First-principles data

We ran r2SCAN-D4/SMD//B3LYP-D4 on the splitting of the silicon model compound Si(OH)3-SiH3 at the Si-Si bond by the NH2O⁻ anion in water (3 additional explicit H₂O, etchant at 1 mol L⁻¹, associative reaction path) (remark: this method missed its lab check) and found that its Gibbs energy of the product complex relative to the separated reactants (25 °C) is -113.7 kJ/mol.
We ran ωB97M-V/SMD//B3LYP-D4 on aqueous-phase hydrolytic cleavage of the Si–F bond of Si(OH)F2-F with H3O⁺ as the acid (3 additional explicit H₂O, etchant at 1 mol L⁻¹, associative reaction path) (remark: this method missed its lab check; probably too high, as the hydronium must stay beside the bond) and found that its Gibbs energy of the product complex relative to the separated reactants (25 °C) is 60.2 kJ/mol.
When the aqueous SiF3-OSi(OH)2F + HF + H3O⁺ reaction (Si–O cleavage, SiO2 cluster model) (3 additional explicit water molecules, 1 M preassociated etchant, associative pathway) is calculated with PBE0-D3(BJ)/SMD//B3LYP-D4 (remark: this method missed its lab check), the Gibbs energy of the product complex relative to the separated reactants (25 °C) is 35.2 kJ/mol.
We ran PBE0-D3(BJ)/SMD//B3LYP-D4 on the aqueous cleavage of the Si-N bond of Si(NHSiH3)(OSiH3)(OH)-NHSiH3 (a cluster model of silicon oxynitride) by HF with H3O⁺ (3 further explicit waters, etchant at 1 mol/L, its parts already together, associative path) (remark: this method missed its lab check) and found that its Gibbs energy of the product complex relative to the separated reactants (25 °C) is -61.4 kJ/mol.
We ran r2SCAN-D4/SMD//B3LYP-D4 on the aqueous cleavage of the Sc-N bond of Sc(OH)2(H2O)-NHSc(OH)2(H2O) (a cluster model of ScN) by H2O2 (keeping its O-O bond) (pathway with the entering group first bound to the metal, at 1 M etchant with 3 more explicit waters) (remark: this method missed its lab check; includes the metal's uptake of water; the metal may hold too few waters; forms with a further bridge, which can be much lower, were left out) and found that its Gibbs energy of the product complex relative to the separated reactants (25 °C) is -125.2 kJ/mol.
When F⁻-induced Si–N bond scission in Si(NH2)2(OH)-NH2 (a cluster representing silicon nitride) in water (3 additional explicit H₂O, etchant at 1 mol L⁻¹, associative reaction path) is calculated with ωB97M-V/C-PCM//B3LYP-D4 (remark: this method missed its lab check), the Gibbs energy of the product complex relative to the separated reactants (25 °C) is -1.7 kJ/mol.
We ran ωB97M-V/C-PCM//B3LYP-D4 on the splitting of the SiH-Si surface dimer at its Si-Si bond by OH⁻ dissolved in water, on a nine-atom Si(100) cage with added H termination that models silicon (3 additional explicit H₂O, etchant at 1 mol L⁻¹, associative reaction path) (remark: this method missed its lab check) and found that its Gibbs energy of the product complex relative to the separated reactants (25 °C) is -65.9 kJ/mol.
When the aqueous cleavage of the Al-O bond of Al(OH)2(H2O)-OSi(OH)3 (a cluster model of a silicate of Al) by HO2⁻ (keeping its O-O bond) (3 further explicit waters, etchant at 1 mol/L, a path on which the metal first binds the new group) is calculated with LC-ωPBE-D3(BJ)/SMD//B3LYP-D4 (remark: this method missed its lab check; includes the metal's uptake of water; the metal may hold too few waters; forms with a further bridge, which can be much lower, were left out), the Gibbs energy of the product complex relative to the separated reactants (25 °C) is -35.8 kJ/mol.